First-principles data

When (dimethylamino)trimethylsilane adsorbed on amorphous SiO2 with 4.1 Si-CH3 per nm² (1.45 nm² cell) is calculated with HSE06-D3(BJ)//r2SCAN+rVV10 (remark: not checked against measurements; one patch of a glass that a learned potential made; the slab may have a lower form), the molecular adsorption energy (negative if bound) is -0.72 eV.